Computed values

* HfZr2S2Se4 [P3m1], -0.75% biaxial strain in the (0001) plane: rVV10 softest optical mode frequency at q = 0 (negative if unstable) 20.40 cm-1
* MgZn2S2Se [P3m1], +0.5% biaxial strain in the (0001) plane: PBEsol cell parameter a 3.939 Å, unit-cell edge length c 9.608 Å, D_calc 3.834 g/cc, average distance from each atom to its closest neighbor 2.357 Å, smallest first-neighbour distance of selenium 2.433 Å, distance from selenium to the furthest atom in its first coordination sphere 2.576 Å
* Rb2H2Te [C2/c]: PBEsol computed smallest direct gap 3.186 eV
* Mg2HgZnTe4 [Pmm2]: N12 softest optical mode frequency at q = 0 (negative if unstable) 28.79 cm-1
* TiPtSi [F-43m], +1% biaxial strain in the (001) plane, other dimensions held: DD-RSH-CAM computed smallest direct gap 2.433 eV
* Ga5NAs4 [R3m]: AM05 N(E) within ~0.2 eV of E_F 0.068 states/eV per atom
* Ge5SiN8 [R-3m]: PBEsol n_e − n_o -0.020
* MgZn3O4 [P-4m2]: r2SCAN lattice thermal conductivity at 300 K, averaged over x, y and z 33.34 W/m-K, lattice thermal conductivity κ_⊥ (normal to c) at 300 K 35.74 W/m-K, lattice contribution to the c-axis thermal conductivity at 300 K 28.55 W/m-K, average κ_L at 300 K (isotopically pure) 36.07 W/m-K
* In3BP4 [Pmm2]: PET-OMAD-S (machine-learned potential) Hill shear modulus 37.47 GPa, Hill Young's modulus E_H 96.55 GPa, Poisson's ratio ν_H in the Hill approximation 0.288, aggregate compressional wave velocity V_P 5.181 km s⁻¹, transverse acoustic velocity v_T in polycrystalline form 2.826 km s⁻¹, elastic-constant Debye temperature T_D 339.1 K
* Sc4As3Se [Pm-3m]: HSE06 N(E) within ~0.2 eV of E_F 0.187 states/eV per atom
* YScGa2N4 [C2/m]: r2SCAN ⟨d⟩ from the Ga site to its 6 NNs 2.236 Å
* Ba2SbBr [R-3m]: PBEsol mean atomic volume 40 A^3/atom
* ZrPtNi4 [F-43m]: EAM (force field) mean atomic volume 13 A^3/atom
* TaAg2Cu3 [P4mm]: HSE06 (remark: without LO-TO splitting) top zone-centre optical mode 209 cm-1
* Ba2Mn4Pb3Ge [Amm2]: PBEsol (remark: not the ground state) computed band gap E_g 0.0 eV
* AlGa3C2O2 [Fmm2]: HISS electron band mass 0.27 m₀